Computed values

| formula | space group | case | theory | remark | result |
|---|---|---|---|---|---|
| Co | Fm-3m | free-standing 2.2 nm thick (111) film, 11 atomic layers, 300 K, current along [1-21] | r²SCAN on rescaled PBEsol geometries | not checked against measurements | ballistic conductance per unit width G/W 31.1 G₀/nm; ballistic electrical conductance divided by cross-section area 1.08 ×10¹⁵ S/m²; Sharvin conductance per unit area relative to the bulk value 0.853; relative conductivity σ/σ$_{bulk}$ (constant-τ approximation, same τ for both) 0.856; majority-spin ballistic conductance fraction G$_{maj}$/(G$_{maj}$ + G$_{min}$) 49 % |
| Rh (metallic rhodium) | Fm$\bar{3}$m | freestanding (110) thin film (t = 1.21 nm), 9 atomic layers, with 9.8 O atoms/nm² adsorbed in an ordered layer on the top face, 300 K, current along [001] | DFT (r2SCAN) | not checked against measurements; magnetic here, unlike the bulk, perhaps spuriously; functionals differ widely on its moments; another spin state competes | ballistic conductance per unit width for a Fermi level shift of -0.2 eV 18.5 G₀/nm; ballistic conductance per unit width for a Fermi level shift of -0.1 eV 18.2 G₀/nm; ballistic conductance per unit width for a Fermi level shift of +0.1 eV 18.2 G₀/nm; ballistic conductance per unit width for a Fermi level shift of +0.2 eV 18.4 G₀/nm |
| Mo | Im-3m | free-standing 2.9 nm thick (110) film, 13 atomic layers, with 7.1 N atoms/nm² adsorbed in an ordered layer on the top face, 300 K, current along [1-1-1] | RPBE on rescaled r²SCAN geometries | not checked against measurements | ballistic conductance per unit width G/W 36.7 G₀/nm; ballistic electrical conductance divided by cross-section area 0.974 ×10¹⁵ S/m²; Sharvin conductance per unit area relative to the bulk value 0.798; relative conductivity σ/σ$_{bulk}$ (constant-τ approximation, same τ for both) 0.626; fraction of the adsorbate-free film's ballistic conductance along the same lattice direction 0.774 |
| Ir (iridium) | Fm$\bar{3}$m | freestanding (100) thin film (t = 0.39 nm), 2 atomic layers, 300 K, current along [011] | PBEsol + non-self-consistent spin-orbit coupling on rescaled r²SCAN geometries | not checked against measurements; the relaxation wasn't fully converged; functionals differ widely on its moments | ballistic conductance per unit width G/W 10.3 G₀/nm; ballistic electrical conductance divided by cross-section area 2.08 ×10¹⁵ S/m²; Sharvin conductance per unit area relative to the bulk value 1.07; relative conductivity σ/σ$_{bulk}$ (constant-τ approximation, same τ for both) 0.579 |
| RhAl | Pm-3m | free-standing 1.05 nm thick (110) film, 5 atomic layers, with 8 N atoms/nm² adsorbed in an ordered layer on the top face, 300 K, current along [001] | DFT (r2SCAN) | not checked against measurements; magnetic here, unlike the bulk, perhaps spuriously; functionals differ widely on its moments; the adsorbed layer is unstable against desorbing as molecules | ballistic conductance per unit width for a Fermi level shift of -0.2 eV 8.92 G₀/nm; ballistic conductance per unit width for a Fermi level shift of -0.1 eV 8.57 G₀/nm; ballistic conductance per unit width for a Fermi level shift of +0.1 eV 7.06 G₀/nm; ballistic conductance per unit width for a Fermi level shift of +0.2 eV 6.63 G₀/nm |
| MoP (molybdenum monophosphide) | P$\bar{6}$m2 | freestanding (10$\bar{1}$0) thin film (t = 0.84 nm), 6 atomic layers, unlike faces with the top one P-terminated, with 9.7 Cl atoms/nm² adsorbed in an ordered layer on the top face, 300 K, current along [0001] | PBEsol + non-self-consistent spin-orbit coupling on rescaled r²SCAN geometries | not checked against measurements; the adsorbed atoms are so close that they probably repel and overlap | ballistic conductance per unit width for a Fermi level shift of -0.2 eV 7.48 G₀/nm; ballistic conductance per unit width for a Fermi level shift of -0.1 eV 8.08 G₀/nm; ballistic conductance per unit width for a Fermi level shift of +0.1 eV 7.12 G₀/nm; ballistic conductance per unit width for a Fermi level shift of +0.2 eV 6.09 G₀/nm |
| AlIr | Pm$\bar{3}$m | freestanding (110) thin film (t = 0.64 nm), 3 atomic layers, with 7.9 F atoms/nm² adsorbed in an ordered layer on the top face, 300 K, current along [1-10] | PBEsol on rescaled r²SCAN geometries | not checked against measurements | ballistic conductance per unit width G/W 3.79 G₀/nm; ballistic electrical conductance divided by cross-section area 0.463 ×10¹⁵ S/m²; Sharvin conductance per unit area relative to the bulk value 1.44; relative conductivity σ/σ$_{bulk}$ (constant-τ approximation, same τ for both) 0.886; fraction of the adsorbate-free film's ballistic conductance along the same lattice direction 0.535 |
| Al$_{3}$Sc (scandium trialuminide) | Pm$\bar{3}$m | freestanding (110) thin film (t = 1.3 nm), 9 atomic layers, both faces Al-terminated, 300 K, current along [001] | PBEsol on rescaled r²SCAN geometries | not checked against measurements | ballistic conductance per unit width G/W 10.5 G₀/nm; ballistic electrical conductance divided by cross-section area 0.625 ×10¹⁵ S/m²; Sharvin conductance per unit area relative to the bulk value 1.07; relative conductivity σ/σ$_{bulk}$ (constant-τ approximation, same τ for both) 0.812 |
| Ta (tantalum metal) | Im$\bar{3}$m | freestanding (110) thin film (t = 3.04 nm), 13 atomic layers, 300 K, current along [001] | DFT (r2SCAN) | not checked against measurements; a lower magnetic state may have been missed | ballistic conductance per unit width for a Fermi level shift of -0.2 eV 70.4 G₀/nm; ballistic conductance per unit width for a Fermi level shift of -0.1 eV 67.4 G₀/nm; ballistic conductance per unit width for a Fermi level shift of +0.1 eV 61.8 G₀/nm; ballistic conductance per unit width for a Fermi level shift of +0.2 eV 57.7 G₀/nm |
| Cu (copper) | Fm$\bar{3}$m | freestanding (111) thin film (t = 1.86 nm), 9 atomic layers, with 9 F atoms/nm² adsorbed in an ordered layer on the top face, 300 K, current along [10-1] | RPBE on rescaled r²SCAN geometries | not checked against measurements | ballistic conductance per unit width G/W 20.7 G₀/nm; ballistic electrical conductance divided by cross-section area 0.840 ×10¹⁵ S/m²; Sharvin conductance per unit area relative to the bulk value 0.751; relative conductivity σ/σ$_{bulk}$ (constant-τ approximation, same τ for both) 0.590; fraction of the adsorbate-free film's ballistic conductance along the same lattice direction 0.744 |
| WC (tungsten monocarbide) | P$\bar{6}$m2 | freestanding (0001) thin film (t = 4.97 nm), 35 atomic layers, both faces W-terminated, 300 K, current along [1-100] | DFT (r2SCAN) | not checked against measurements | ballistic conductance per unit width for a Fermi level shift of -0.2 eV 23.7 G₀/nm; ballistic conductance per unit width for a Fermi level shift of -0.1 eV 21.2 G₀/nm; ballistic conductance per unit width for a Fermi level shift of +0.1 eV 15.6 G₀/nm; ballistic conductance per unit width for a Fermi level shift of +0.2 eV 13.8 G₀/nm |
| Ag (elemental silver) | Fm$\bar{3}$m | freestanding (110) thin film (t = 1.16 nm), 8 atomic layers, 300 K, current along [1-10] | PBEsol on rescaled r²SCAN geometries | not checked against measurements | ballistic conductance per unit width for a Fermi level shift of -0.2 eV 13.6 G₀/nm; ballistic conductance per unit width for a Fermi level shift of -0.1 eV 14.3 G₀/nm; ballistic conductance per unit width for a Fermi level shift of +0.1 eV 14.3 G₀/nm; ballistic conductance per unit width for a Fermi level shift of +0.2 eV 14.0 G₀/nm |